GaP, (110) film, about 8 Å thick by DFT-PBEsol → electron affinity χ 4.24 eV
CaZnBiF [P4/nmm], (100) facet, 4.2 Å thick by DFT-PBEsol → electron affinity χ 2.90 eV
PbSnO₂ [P4mm], sheet, 3-layer by rev-vdW-DF2 (remark: doubtful) → electron affinity χ 5.55 eV
orthorhombic perovskite SrHfO₃ [Pnma], (100) facet, 11.6 Å thick by DFT-r2SCAN → electron affinity χ 1.83 eV
tetragonal ZrO₂, (101) facet, 11.8 Å thick by DFT-PBE → electron affinity χ 3.09 eV [expt.: ZrO2 (phase not stated): electron affinity 2.4 eV]
In2Ga3As5 [R3m], (11-20) surface, 8.3 Å film by optB88-vdW → electron affinity χ 3.93 eV
Bi₂Sb₄Te₉, sheet by rSCAN → electron affinity χ 4.41 eV
W₂Mo₂S₅Se₃ [Cm], sheet, 2-layer by HSE06@PBE (remark: doubtful) → electron affinity χ 3.46 eV
Ge₅Si [P3m1], (112̄0) facet, d_slab = 6.1 Å, hydrogen termination by DFT-HSE06 → electron affinity χ 3.13 eV
SnGe4SeTe4 [R3m], (11-20) surface, 4.2 Å film by DFT-PBE → electron affinity χ 3.89 eV
Bi₄Sb₄Se₃STe₈, sheet by DFT-PBEsol (remark: doubtful) → electron affinity χ 4.20 eV
HfO₂ [P4₂/nmc], (100) facet, 5.4 Å thick by WC → electron affinity χ 2.02 eV [expt.: HfO2 (phase not stated): electron affinity 2.5 eV]
Ni₃Cl₅Br [Cm], sheet, 1L nanosheet by vdW-DF2 (remark: doubtful) → electron affinity χ 5.70 eV
WTiO₄ [Pmn2₁], (100) facet, 5.7 Å thick by DFT-r2SCAN → electron affinity χ 3.84 eV
InGaAlP₃ [P3m1], (112̄0) facet, 6.0 Å thick by WC → electron affinity χ 4.89 eV
rutile ZnF2 [P42/mnm], (110) surface, 6.7 Å film by DFT-PBE → electron affinity χ 4.97 eV
A-type Lu2O3 [P-3m1], (10-11) surface, 10.9 Å film by DFT-r2SCAN → electron affinity χ 1.77 eV [expt.: Lu2O3 (Ia-3): electron affinity 2 eV]
rutile SnO2 [P42/mnm], (101) surface, 10.8 Å film by revPBE+D3(BJ) → electron affinity χ 6.47 eV [expt.: SnO2 (P42/mnm): electron affinity 4.8 eV]
Bi2Te2S, sheet by DFT-PBE → electron affinity χ 4.52 eV
Sc4S3Se3, neutral Se-on-S antisite (6-fold site) in a sheet, 20-atom cell by WC → electron affinity χ 4.95 eV
MgI₂, sheet by DFT-HSE06 → electron affinity χ 2.55 eV
Sb₄S₃Te₃ [Cm], sheet, 2-layer by HSE06@PBE (remark: doubtful) → electron affinity χ 4.45 eV
PdS₂, sheet by DFT-PBEsol → electron affinity χ 4.28 eV
Cd2Hg2S3Se [P3m1], (11-20) surface, 10.7 Å film by DFT-HSE06 → electron affinity χ 4.10 eV
Sr₂HfSiO₆ [Fm3̄m], (110) facet, 5.5 Å thick by HSE06@PBE → electron affinity χ 2.85 eV
Lu2Si3N4O3 [P-421m], (100) surface, 11.4 Å film by DFT-PBEsol → electron affinity χ 3.38 eV
InGaS₂ [R3m], sheet, 3-layer by PBE+D3(BJ) (remark: doubtful) → electron affinity χ 5.22 eV
MgO [P4₂/mnm], (100) facet, 5.6 Å thick by DFT-PBE → electron affinity χ 1.92 eV [expt.: MgO (Fm-3m): electron affinity 1 eV]
AlSb, (110) facet, 11.0 Å thick by DFT-PBE → electron affinity χ 4.26 eV [expt.: electron affinity 3.65 eV (single crystal, (110) face, photoelectric threshold minus gap)]
cubic diamond (C), (110) facet, d_slab = 10.1 Å, hydrogen termination by DFT-PBEsol → electron affinity χ 0.95 eV
GeSc₂Te₄ [I4̄m2], (100) facet, 8.9 Å thick by DFT-PBEsol → electron affinity χ 4.24 eV
WMoTe₄, sheet by AM05 → electron affinity χ 3.68 eV